Computed values

Formula	Case	Functional	Remark	Result
the aqueous reaction H2O + SiF3(SiH2OH) → SiH3(OH) + SiF3(OH)	undissociated molecules at 1 mol/L in pure water, no explicit solvent	ωB97M-V/C-PCM//B3LYP-D4	checked against only a few measurements	Gibbs free energy of reaction at 25 °C -134.2 kJ mol⁻¹
solution-phase reaction H3PO4 + Hf(OH)3(NHHf(OH)3) → P(O)(OH)2(OHf(OH)3) + Hf(OH)3(NH2) (solvent: water)	1 molar in pure water, molecules treated as undissociated, explicit solvent omitted	ωB97M-V/C-PCM//B3LYP-D4	checked against only a few measurements	Gibbs free energy of reaction at 25 °C -79.1 kJ mol⁻¹
reaction Si(OH)(NH2)3 + H2O2 → NH3 + Si(OH)(NH2)2(OOH) in aqueous solution	1 molar in pure water, molecules treated as undissociated, explicit solvent omitted	ωB97M-V/C-PCM//B3LYP-D4	checked against only a few measurements	Gibbs free energy of reaction at 25 °C -36.9 kJ mol⁻¹
reaction producing GaCl3(H2O) plus Ga(OH)3(H2O) from Ga(OH)2(OGaCl2(H2O))(H2O) and HCl in aqueous medium	1 molar in pure water, molecules treated as undissociated, explicit solvent omitted	DLPNO-CCSD(T)/CBS//B3LYP-D4 plus ωB97M-V/SMD solvation	checked against only a few measurements	Gibbs free energy of reaction at 25 °C -20.5 kJ mol⁻¹
reaction SiHF2(SiH3) + S(O)2(OH)(OOH) → SiHF2(OSiH3) + H2SO4 in aqueous solution	1 molar in pure water, molecules treated as undissociated, explicit solvent omitted	ωB97M-V/SMD//B3LYP-D4	checked against only a few measurements	Gibbs free energy of reaction at 25 °C -574.3 kJ mol⁻¹; ΔrE (electronic) -579.2 kJ mol⁻¹
the aqueous reaction HF + H16GeOSi9 (SMILES O[Si]12[SiH2][SiH]3[SiH2][SiH]([SiH2][SiH]([SiH2]3)[GeH2]1)[SiH2]2) → H17FGeOSi9 (SMILES O[Si]1(F)[SiH2][SiH]2[SiH2][SiH]([GeH3])[SiH2][SiH]([SiH2]2)[SiH2]1)	undissociated molecules at 1 mol/L in pure water, no explicit solvent	LC-ωPBE-D3(BJ)/SMD//B3LYP-D4	checked against only a few measurements; the continuum hydrates HF too weakly	Gibbs free energy of reaction at 25 °C -64.8 kJ mol⁻¹
reaction producing AlCl2(OH)(H2O) plus Al(OH)3(H2O) from Al(OH)2(OAlCl2(H2O))(H2O) and H2O in aqueous medium	1 molar in pure water, molecules treated as undissociated, explicit solvent omitted	DLPNO-CCSD(T)/CBS//B3LYP-D4 plus ωB97M-V/SMD solvation	checked against only a few measurements	Gibbs free energy of reaction at 25 °C 37.1 kJ mol⁻¹
the aqueous reaction H2O2 + SiF(OH)2(CH2SiH3) → H2O + SiF(OH)2(OCH2SiH3)	undissociated molecules at 1 mol/L in pure water, no explicit solvent	PBE0-D3(BJ)/SMD//B3LYP-D4	checked against only a few measurements	Gibbs free energy of reaction at 25 °C -292.4 kJ mol⁻¹
aqueous-phase reaction CH3C(O)OOH + Si(OH)3(Si(GeH3)3) -> CH3COOH + Si(OH)3(OSi(GeH3)3)	1 molar in pure water, molecules treated as undissociated, explicit solvent omitted	PBE0-D3(BJ)/SMD//B3LYP-D4	checked against only a few measurements	Gibbs free energy of reaction at 25 °C -490.7 kJ mol⁻¹
reaction H3PO4 + Ti(OH)(OSiH3)3 → Ti(OH)(OSiH3)2(OP(O)(OH)2) + SiH3(OH) in aqueous solution	1 molar in pure water, molecules treated as undissociated, explicit solvent omitted	ωB97M-V/SMD//B3LYP-D4	checked against only a few measurements	Gibbs free energy of reaction at 25 °C 6.8 kJ mol⁻¹; ΔrE (electronic) -10.1 kJ mol⁻¹
the aqueous reaction HCl + Hf(OH)3(OHfF2(OH)) → HfF2Cl(OH) + Hf(OH)4	undissociated molecules at 1 mol/L in pure water, no explicit solvent	ωB97M-V/SMD//B3LYP-D4	checked against only a few measurements	Gibbs free energy of reaction at 25 °C -16.8 kJ mol⁻¹; ΔrE (electronic) -2.7 kJ mol⁻¹
aqueous reaction S(O)2(OH)(OOH) + H16Si10 (SMILES [SiH2]1[SiH]2[SiH2][SiH]3[SiH2][SiH]1[SiH2][SiH]([SiH2]2)[SiH2]3) → H2SO4 + H16OSi10 (SMILES O[SiH]1[SiH]2[SiH2][SiH]3[SiH2][SiH]([SiH2]2)[SiH2][SiH]1[SiH2]3)	1 molar in pure water, molecules treated as undissociated, explicit solvent omitted	ωB97M-V/SMD//B3LYP-D4	checked against only a few measurements	Gibbs free energy of reaction at 25 °C -423.8 kJ mol⁻¹; ΔrE (electronic) -431.1 kJ mol⁻¹
reaction HF + SiH3(NH2) → SiH2F(NH2) + H2 in aqueous solution	1 molar in pure water, molecules treated as undissociated, explicit solvent omitted	ωB97M-V/C-PCM//B3LYP-D4	checked against only a few measurements	Gibbs free energy of reaction at 25 °C -125.6 kJ mol⁻¹
the aqueous reaction H2O2 + Si(OSiH3)4 → Si(OOH)(OSiH3)3 + SiH3(OH)	undissociated molecules at 1 mol/L in pure water, no explicit solvent	DLPNO-CCSD(T)/CBS//B3LYP-D4 plus ωB97M-V/SMD solvation	checked against only a few measurements	Gibbs free energy of reaction at 25 °C 33.1 kJ mol⁻¹
the aqueous reaction S(O)2(OH)(OOH) + SiH3(GeH3) → H2SO4 + SiH3(OGeH3)	undissociated molecules at 1 mol/L in pure water, no explicit solvent	r2SCAN-D4/SMD//B3LYP-D4	checked against only a few measurements	Gibbs free energy of reaction at 25 °C -431.1 kJ mol⁻¹
the aqueous reaction NH3 + Hf(OH)3(OHf(OH)3) → Hf(OH)3(NH2) + Hf(OH)4	undissociated molecules at 1 mol/L in pure water, no explicit solvent	PBE0-D3(BJ)/SMD//B3LYP-D4	checked against only a few measurements	Gibbs free energy of reaction at 25 °C 75.1 kJ mol⁻¹
reaction producing Sc(OH)2(NH2)(H2O) plus ScCl2(OH)(H2O) from Sc(OH)2(NHScCl2(H2O))(H2O) and H2O in aqueous medium	1 molar in pure water, molecules treated as undissociated, explicit solvent omitted	DLPNO-CCSD(T)/CBS//B3LYP-D4 plus ωB97M-V/SMD solvation	checked against only a few measurements	Gibbs free energy of reaction at 25 °C -46.2 kJ mol⁻¹
the aqueous reaction H15FSi10 (SMILES F[SiH]1[SiH]2[SiH2][SiH]3[SiH2][SiH]([SiH2]2)[SiH2][SiH]1[SiH2]3) + HOCl → HCl + H15FOSi10 (SMILES F[SiH]1O[SiH]2[SiH2][SiH]3[SiH2][SiH]([SiH2]2)[SiH2][SiH]1[SiH2]3)	undissociated molecules at 1 mol/L in pure water, no explicit solvent	r2SCAN-D4/SMD//B3LYP-D4	checked against only a few measurements	Gibbs free energy of reaction at 25 °C -408.0 kJ mol⁻¹
reaction HF + Si(OH)3(SiH2SiH3) → SiF(OH)3 + Si2H6 in aqueous solution	1 molar in pure water, molecules treated as undissociated, explicit solvent omitted	DLPNO-CCSD(T)/CBS//B3LYP-D4 plus ωB97M-V/SMD solvation	checked against only a few measurements; the continuum hydrates HF too weakly	Gibbs free energy of reaction at 25 °C -158.2 kJ mol⁻¹
reaction HCl + Ge(GeH3)3(OGeH3) → GeCl(GeH3)3 + GeH3(OH) in aqueous solution	1 molar in pure water, molecules treated as undissociated, explicit solvent omitted	r2SCAN-D4/SMD//B3LYP-D4	checked against only a few measurements	Gibbs free energy of reaction at 25 °C -64.1 kJ mol⁻¹
reaction Br2 + AlCl2(PH2)(H2O) → PH2Br + AlBrCl2(H2O) in aqueous solution	1 molar in pure water, molecules treated as undissociated, explicit solvent omitted	ωB97M-V/C-PCM//B3LYP-D4	checked against only a few measurements	Gibbs free energy of reaction at 25 °C -228.7 kJ mol⁻¹
the aqueous reaction H2O + Si(OH)2(CH2OH)(OSiH3) → Si(OH)3(CH2OH) + SiH3(OH)	undissociated molecules at 1 mol/L in pure water, no explicit solvent	ωB97M-V/C-PCM//B3LYP-D4	checked against only a few measurements	Gibbs free energy of reaction at 25 °C 6.9 kJ mol⁻¹
the aqueous reaction S(O)2(OH)(OOH) + SiF(OH)2(CH2SiH3) → H2SO4 + SiF(OH)2(OCH2SiH3)	undissociated molecules at 1 mol/L in pure water, no explicit solvent	PBE0-D3(BJ)/SMD//B3LYP-D4	checked against only a few measurements	Gibbs free energy of reaction at 25 °C -314.5 kJ mol⁻¹
the aqueous reaction S(O)2(OH)(OOH) + GeH(OH)(SiH3)2 → H2SO4 + GeH(OH)(SiH3)(OSiH3)	undissociated molecules at 1 mol/L in pure water, no explicit solvent	DLPNO-CCSD(T)/CBS//B3LYP-D4 plus ωB97M-V/SMD solvation	checked against only a few measurements	Gibbs free energy of reaction at 25 °C -474.1 kJ mol⁻¹
reaction NH2OH + GeH3(GeH3) → GeH3(ONH2) + GeH4 in aqueous solution	1 molar in pure water, molecules treated as undissociated, explicit solvent omitted	LC-ωPBE-D3(BJ)/SMD//B3LYP-D4	checked against only a few measurements	Gibbs free energy of reaction at 25 °C 16.3 kJ mol⁻¹
the aqueous reaction H2O + GeF2(OH)(SiH3) → GeF2(OH)2 + SiH4	undissociated molecules at 1 mol/L in pure water, no explicit solvent	DLPNO-CCSD(T)/CBS//B3LYP-D4 plus ωB97M-V/SMD solvation	checked against only a few measurements	Gibbs free energy of reaction at 25 °C -7.0 kJ mol⁻¹
reaction HF + Si(SiH3)3(NHSiH3) → SiF(SiH3)3 + SiH3(NH2) in aqueous solution	1 molar in pure water, molecules treated as undissociated, explicit solvent omitted	ωB97M-V/C-PCM//B3LYP-D4	checked against only a few measurements	Gibbs free energy of reaction at 25 °C -60.0 kJ mol⁻¹
the aqueous reaction H2O2 + GeF2(OH)(OSiH3) → GeF2(OH)(OOH) + SiH3(OH)	undissociated molecules at 1 mol/L in pure water, no explicit solvent	ωB97M-V/SMD//B3LYP-D4	checked against only a few measurements	Gibbs free energy of reaction at 25 °C 25.7 kJ mol⁻¹; ΔrE (electronic) 27.5 kJ mol⁻¹
the aqueous reaction H2O2 + Al(OH)2(NH2)(H2O) → Al(OH)2(ONH2)(H2O) + H2O	undissociated molecules at 1 mol/L in pure water, no explicit solvent	LC-ωPBE-D3(BJ)/SMD//B3LYP-D4	checked against only a few measurements	Gibbs free energy of reaction at 25 °C -94.6 kJ mol⁻¹
reaction HF + SiH2F(SiH3) → SiHF2(SiH3) + H2 in aqueous solution	1 molar in pure water, molecules treated as undissociated, explicit solvent omitted	ωB97M-V/SMD//B3LYP-D4	checked against only a few measurements; the continuum hydrates HF too weakly	Gibbs free energy of reaction at 25 °C -108.3 kJ mol⁻¹; ΔrE (electronic) -105.1 kJ mol⁻¹
reaction HF + Si(OH)2(OSiH3)(CH2CH2CH2NH2) → SiF(OH)2(CH2CH2CH2NH2) + SiH3(OH) in aqueous solution	1 molar in pure water, molecules treated as undissociated, explicit solvent omitted	ωB97M-V/SMD//B3LYP-D4	checked against only a few measurements; the continuum hydrates HF too weakly	Gibbs free energy of reaction at 25 °C -34.3 kJ mol⁻¹; ΔrE (electronic) -27.2 kJ mol⁻¹
aq. reaction yielding Si(OH)3(NH2) + SiF3(OP(O)(OH)2) from H3PO4 + Si(OH)3(NHSiF3)	1 molar in pure water, molecules treated as undissociated, explicit solvent omitted	PBE0-D3(BJ)/SMD//B3LYP-D4	checked against only a few measurements	Gibbs free energy of reaction at 25 °C -5.9 kJ mol⁻¹